- Ti2SiGe (space group No. 187), -2.4% biaxial strain parallel to (0001): r2SCAN (remark: without LO-TO splitting) highest phonon wavenumber at q = 0 (without LO–TO splitting) 414 cm^-1
- Ga5PAs4 (space group No. 160), +1% biaxial strain parallel to (0001): CHGNet 0.3.0 (machine-learned potential) elastic strain energy 1.106 meV atom⁻¹, mean in-plane normal stress in the tension-positive convention 0.657 GPa
- HfZr2NbO8 (space group No. 166), external pressure of 2.5 GPa: PBEsol (remark: doubtful) electronic density of states near the Fermi level (within about 0.4 eV) 0.317 states/eV per atom
- In2GaAlO6 (space group No. 146), +1.5% biaxial strain parallel to (10-10): PBEsol volume per atom 11.1 A^3/atom
- CaMgGe2Si2 (space group R3m), -4.5% uniaxial strain along [1-100], other dimensions held: r2SCAN electronic density of states near the Fermi level (within about 0.2 eV) 0.164 states/eV per atom
- BiVTe4 (space group P-6m2): PET-OMat-S (machine-learned potential) (remark: doubtful: it includes the strain energy of another functional's geometry) formation energy from the elements -0.05 eV per atom
- RbKMg2F6 (space group No. 225): vdW-DF2 theoretical minimum vertical band gap 6.726 eV
- α-NaBH4 (space group No. 216): PBEsol total energy with respect to the P42/nmc structure 9.66 meV atom⁻¹
- CdPbAs2 (space group No. 115): SCAN (remark: doubtful: it includes the strain energy of another functional's geometry) formation energy from the elements -0.01 eV per atom
- InGaSeTe (space group No. 164): MACE-MPA-0+D3(BJ) (machine-learned potential) Voigt–Reuss–Hill shear modulus 12.17 GPa, Hill-averaged Young's modulus 30.92 GPa, c11 52.53 GPa, c12 16.91 GPa, c13 10.44 GPa, c33 30.29 GPa
- NaScNb2O6 (space group No. 123): MACE-MPA-0 (machine-learned potential) (remark: without LO-TO splitting) highest phonon wavenumber at q = 0 (without LO–TO splitting) 706 cm^-1
- FeGaO2Cl2, sheet: rSCAN highest spin magnetic moment among all atomic sites 3.941 Bohr magnetons